Simulation summary

When RuO4 (ruthenium tetraoxide) (space group C2/c, monoclinic) (under an applied pressure of 1.5 GPa) is calculated with r2SCAN+D3(BJ), the volume is 13.6 Å³/atom. When Al3 Co4 Nb1 (space group I4/mmm, tetragonal) (ε_biax = -2% in the (001) plane) is calculated with r2SCAN, the volume is 12.1 Å³/atom. We ran vdW-DF3-opt2 on Ti3Co2Al3 (space group P-62m) and found that its volume is 14.4 Å³/atom. We ran PET-MAD-S 1.6+D3(BJ) (machine-learned potential) on C16H12N8Se2 (space group P-1, triclinic) and found that its volume is 10.5 Å³/atom. We ran TPSS on Al2 Ga1 N4 Sc1 (space group I-4m2, tetragonal) and found that its volume is 9.6 Å³/atom. We ran PET-OMat-S (machine-learned potential) on MgHgZn2TeSe3 (space group Cm) (+3% biaxial strain in the (001) plane) and found that its volume is 28.2 Å³/atom. When C1 N3 Nb3 Ti1 (space group P3m1, trigonal) is calculated with MACE-MPA-0 (machine-learned potential), the volume is 10.7 Å³/atom. We ran r2SCAN on Al1 Ga1 N2 (space group R-3m, rhombohedral) and found that its volume is 8.8 Å³/atom. We ran HSEsol on Ag1 Al5 Cu4 (space group P4/mmm, tetragonal) (-1.2% strain applied along the [110] axis) and found that its volume is 13.6 Å³/atom. We ran PBEsol on Al1 Ga1 Zn2 (space group C2/m, monoclinic) (ε_biax = +2.4% in the (001) plane) and found that its volume is 15.6 Å³/atom. We ran r2SCAN on Ag2 Al6 Ni1 Ru1 (space group Amm2, orthorhombic) and found that its volume is 14.5 Å³/atom. We ran r2SCAN on Rb1 Sc5 Se4 Te4 (space group Cm, monoclinic) (ε_biax = +3.6% in the (001) plane) and found that its volume is 30.5 Å³/atom. We ran MS1 on Ac2 Na1 Os1 Se6 (space group Fm-3m, cubic) and found that its volume is 25.4 Å³/atom. We ran PET-OMat-S (machine-learned potential) on Mg4 S1 Se2 Te1 (space group I-42m, tetragonal) and found that its volume is 27.6 Å³/atom. We ran r2SCAN+SOC on Hg3 S2 Se1 (space group R3m, rhombohedral) and found that its volume is 26.9 Å³/atom. When Ta2Ir5RuAl4 (space group I4/mmm) is calculated with PBEsol, the volume is 14.0 Å³/atom. When Au2 Ga5 In1 Sr2 (space group C2, monoclinic) is calculated with PET-OMat-S (machine-learned potential), the volume is 22.9 Å³/atom. We ran HSE06 on S1 Te5 Zn6 (space group P3m1, trigonal) (ε_biax = +1.5% in the (10-10) plane) and found that its volume is 27.9 Å³/atom. When Lu1 Se2 (space group Pmmn, orthorhombic) is calculated with r2SCAN, the volume is 21.9 Å³/atom. When Ca2TaO3 (space group Immm) is calculated with r2SCAN, the volume is 12.3 Å³/atom. When Mo2 Se8 Sn1 Zr1 (space group P2/m, monoclinic) (under an applied pressure of 2 GPa) is calculated with rev-vdW-DF2, the volume is 21.8 Å³/atom. We ran PBEsol on Hf3 N1 P1 (space group Cmcm, orthorhombic) and found that its volume is 15.0 Å³/atom. When Al6 Co1 Ga2 (space group P-62m, hexagonal) is calculated with r2SCAN, the volume is 15.6 Å³/atom. When Ba5Bi2OTe (space group P4/mmm) is calculated with r2SCAN, the volume is 39.5 Å³/atom.